compound	system	functional	shortest S_ads–Ge_surf bond distance [Å]	shortest C_ads–Ge_surf bond distance [Å]	largest change in sulfur-carbon bond length on adsorption [Å]	largest change in carbon-oxygen bond length on adsorption [Å]
COS adsorbate on a bare germanium (100) substrate, p(2×2) buckled-dimer surface	coverage 0.78 per nm², intact	r2SCAN+rVV10	2.29	2.05	0.269	0.030